DFT results

Calculations on InAlGa2As2P2 in Pm with GFN1-xTB (tight binding) yield a cell volume per atom of 23.2 Å^3/atom.
Calculations on Au8Ag3Ga2(110) in Cmmm (slab thickness = 13.9 Å) with r2SCAN yield a WF of 4.65 eV.